First-principles data

| crystal | symmetry | case | functional | result |
|---|---|---|---|---|
| ScSbS3 | Pnma | wavelength: 405, thickness: 400, diameter: 20, bias: 0.8, gap: HSE06, bands: semilocal | AMSET (on r2SCAN's bands) | electron mobility (μe) in the PD 31.8 cm²/Vs; photodiode hole mobility μh 10.9 cm²/Vs |
| ordered InAs0.5P0.5 | P-4m2 | - | r²SCAN | formation energy from the elements -0.38 eV/atom |
| RaCuZnF7 | P21/c | - | Boltzmann equation in r2SCAN+U | κC/(κP + κC) at T = 300 K (r2SCAN+U phonon BTE) 18.08 %; average phonon linewidth-to-frequency ratio at 300 K from the Boltzmann transport equation with r2SCAN+U 3.36 % |
| ZnHfN2 | P3m1 | - | r2SCAN, without spin-orbit coupling, over all directions | me* 1.04 m0 |